DFT results

## Y2WO6 (P2/c), electrons
r2SCAN + spin-orbit coupling results
remark: The electrons are so heavy that they may hop rather than move in bands, which the calculation assumes
maximum S²σ/τ at 600 K: 9.8 ×10¹⁰ W/(m K² s)
maximum S²σ/τ at 900 K: 8.8 ×10¹⁰ W/(m K² s)